With DFT (r2SCAN), we obtain for Co4ZrTiSi4 [Pmmn] (2 + 2 superlattice) a mean distance from Ti to its 16 nearest neighbours of 2.922 Å.